* Zn_Si at the (011) twin boundary in C54 TiSi2, replacing Si at 1.1 Å from the GB plane, one solute per 1.13 nm² of boundary, axes chosen so that a < b < c: r2SCAN (remark: not checked against measurements) segregation energy relative to a substitutional site in bulk TiSi2 (negative = favorable segregation) -0.19 eV